Calculated properties

When Ca12Gd5AlTa6O36 in P-1 is calculated with r2SCAN, the cell volume per atom is 12.9 Å^3/atom.
We ran r²SCAN+rVV10 on In2Se3 in No. 70 and found that its formation energy per atom is -0.65 eV/atom. Experimentally, In2Se3 (SOL-A) has a formation enthalpy of -78 kcal/mol (298 K).
When Ba2H7B in No. 156 is calculated with HSE06, the computed bandgap energy is 2.82 eV.
We ran r2SCAN on Cd2Pt5U in No. 123 and found that its largest atomic magnetic moment is 1.81 μ_B, its magnetic polarization J is 0.00 T, its Fermi-level spin polarization magnitude is 0.00 % and its FM stabilisation energy against the most favourable competing order is -6 meV per magnetic atom.